## Rb2K2SrCa3Sb4 in Fmm2
LDA results
remark: doubtful: it includes the strain energy of another functional's geometry
enthalpy of mixing ΔH_mix from the P4mm end members RbKCa2Sb2 and RbKSr2Sb2: 4.357 meV/atom

## RbKSrCaSb2 in Pmm2, No. 25
HSE06 results
remark: doubtful: it includes the strain energy of another functional's geometry
enthalpy of mixing ΔH_mix from the P4mm end members RbKCa2Sb2 and RbKSr2Sb2: 8.614 meV/atom